Simulation summary

Formula  Symmetry  System  Functional  Result
Al4Ga  I4/m  -  LDA (VWN)  density of states within about 0.2 eV of the Fermi energy 0.389 states/eV per atom
MnFe2Al3  P4/mmm  -  HSE  density of states within about 0.2 eV of the Fermi energy 0.219 states/eV per atom; spin polarization near the Fermi level 4.03 %
ZrNb  P4/nmm  -  vdW-DF-cx  density of states within about 0.2 eV of the Fermi energy 1.441 states/eV per atom; average electron speed at the Fermi level 3.900 10⁵ m/s
Ti2ZnN MAX phase  -  (0001) biaxial strain, ε_∥ = +2%, ε_⊥ = 0  r2SCAN+rVV10  density of states within about 0.2 eV of the Fermi energy 0.441 states/eV per atom; energy difference ΔE with respect to the unstrained lattice 12.38 meV per atom; mean biaxial stress (tension positive) 7.543 GPa
Hf2Cr3Mn  R-3m  -  HISS  density of states within about 0.2 eV of the Fermi energy 0.354 states/eV per atom
BiCuO4  Cmmm  +1% equibiaxial strain in (001)  SCAN  density of states within about 0.2 eV of the Fermi energy 0.375 states/eV per atom
Hf2CB  P4/nmm  -  HSE  density of states within about 0.2 eV of the Fermi energy 0.290 states/eV per atom
Sc6In2O  Fm-3m  -  rSCAN  density of states within about 0.2 eV of the Fermi energy 1.096 states/eV per atom